DFT results

## 1T-VS2, scandium-for-vanadium substitution, 1 in 9
rVV10 results
energy of substitution: -1.36 eV

## Ba3Hf2ZrO9 (space group P-3m1), neutral Ba vacancy (site 1 of 2), 45-atom cell
r2SCAN results
net μ_spin per cell: 2 Bohr magnetons
largest local magnetic moment (spin contribution): 0.110 Bohr magnetons

## KNa2YBr3Cl3 (space group P1)
PBEsol results
remark: doubtful
m_h* (harmonic average over directions): 5.608 m0

## Ca2Pd4InSb3 (space group P-4m2), neutral Ca-on-Pd antisite (site 2 of 3), 30-atom cell
BEEF-vdW results
density of states N(E) averaged over approximately E_F ± 0.4 eV: 0.447 states/eV per atom